Computed values

| Compound | Space group | expt. | Theory | Result |
|---|---|---|---|---|
| CrFeO₄ | I4₁md | - | r²SCAN+U | largest atomic moment 3.63 μB; magnetisation 1.21 T; size of the spin polarisation at Fermi level 100 %; lead of parallel spins over the best other order 36 meV per magnetic atom |
| CaRuSi | P4/nmm | - | r²SCAN+rVV10 | net magnetic moment 0.0 μB/atom |
| O₆PaScSr₂ | P2₁/c | - | HSE | theoretical least direct gap 5.51 eV |
| BiNaPbTe₃ | Cm | - | r²SCAN+rVV10 | formation energy -0.6 eV/atom |
| Br₄CsORu | P4₂/mmc | - | r²SCAN | density 3.24 g/cm³; cohesive energy 3.11 eV/atom; states at Fermi level 0.61 per eV per atom |
| LaYCoAlO6 | Pc | - | r²SCAN+U | formation energy -3.1 eV/atom |
| B₃H₁₁Li₂ | P1 | - | GGA-PBE | volume 11 Å³/atom |
| AlInP₂ | I4̄2d | Al0.5In0.5P (alloy, F-43m): smallest direct gap 2.61 eV (film, 6e+17 carriers per cm³, p-type cladding layer in laser structure, photoreflectance) | r²SCANh | theoretical least direct gap 2.45 eV; density 3.71 g/cm³; energy above competing phases 1 meV/atom |
| BaBi₂O₆ | P3̄1m | - | G0W0@r²SCAN, before the exciton | theoretical band gap by G0W0, before the exciton 3.18 eV |
| Cl₆CrMo | P3̄1m | - | HSE | net magnetic moment 0.0 μB/atom |
| B₈Be₄Te₃Ti₉ | P6̄2m | - | r²SCAN | volume 12 Å³/atom |
| Cl₆OsRb₂ | I4/mmm | - | r²SCAN+rVV10 | theoretical band gap 0.3 eV |